DFT results

With r2SCAN+rVV10, we obtain for a 5-atom iron cluster adsorbed on the α-cristobalite SiO<sub>2</sub>(101) surface bearing 2.4 trimethylsiloxy and 2.4 OH groups per nm² (remark: this method missed its lab check; reactions weren't searched for, so a lower one may exist) a relative energy of the surface-bond-cleaving geometry versus the lowest-lying intact geometry of -0.94 eV.
With r2SCAN+rVV10, we obtain for a 5-atom Nb cluster on bare rutile TiO2(110) (remark: depends on the slab's thickness; this method missed its lab check; reactions weren't searched for, so a lower one may exist) a relative energy of the surface-bond-cleaving geometry versus the lowest-lying intact geometry of -1.01 eV.
With r2SCAN+rVV10, we obtain for 6-atom Au cluster on CH<sub>3</sub>-covered Si(111) with full coverage of one CH<sub>3</sub> on each top-layer Si atom (remark: this method missed its lab check; reactions weren't searched for, so a lower one may exist) a relative energy of the surface-bond-cleaving geometry versus the lowest-lying intact geometry of -2.03 eV.
With r2SCAN+rVV10, we obtain for a 6-atom Sn nanocluster on Mo(110) with O occupying threefold hollows in a (2×1) superstructure at 50% of a monolayer (remark: this method missed its lab check; reactions weren't searched for, so a lower one may exist) a relative energy of the surface-bond-cleaving geometry versus the lowest-lying intact geometry of -1.86 eV.